Calculated properties

| Crystal | System | Method | Remark | Result |
|---|---|---|---|---|
| bare Ru(0001) | reaction [C2H3O2]* + RuCpEt(CO)2 → [C2H3O2]Ru(C5H5)Et(CO)* + CO (RuCpEt(CO)2 = dicarbonyl(cyclopentadienyl)(ethyl)ruthenium) at a full inhibitor layer of acetic acid (bound by AcOH → C2H3O2* + ½ H2; 7.6 per nm²), 1.57 nm² cell, gas at 10 Pa | transition-state theory on optB88-vdW//r2SCAN+rVV10 | not checked against measurements; a higher saddle may lie on the way; an unconfirmed saddle; with estimated vibrations | Ea(from adsorbed state, 250 °C) in the Arrhenius rate law 2.86 eV; log10 k_fwd (k_fwd in s⁻¹, adsorbed reactant) at 250 °C -16.6; base-10 logarithm of the reverse rate coefficient in s⁻¹ at 250 °C 6.9; log10 of the reactive uptake coefficient at 250 °C -29.8 |
| bare Cu(111) surface | reaction Hf(NMe2)4 → C8H23HfN4* + H* (by C-H scission; Hf(NMe2)4 = tetrakis(dimethylamido)hafnium) at a full inhibitor layer of HCOOH (bound by HCOOH → CHO2* + ½ H2; 6.7 per nm²), 1.48 nm² surface unit cell, gas-phase pressure of 10 Pa | transition-state theory on r2SCAN+rVV10 | not checked against measurements; an unconfirmed saddle; the inhibitors move aside, over an unknown barrier; with estimated vibrations | Ea(from adsorbed state, 250 °C) in the Arrhenius rate law 0.42 eV; log10 of the prefactor of the reaction from the adsorbed state in s⁻¹ at 250 °C 13.1; log10 k_fwd (k_fwd in s⁻¹, adsorbed reactant) at 250 °C 9.1; base-10 logarithm of the reverse rate coefficient in s⁻¹ at 250 °C 5.7; log10 of the reactive uptake coefficient at 250 °C -5.6 |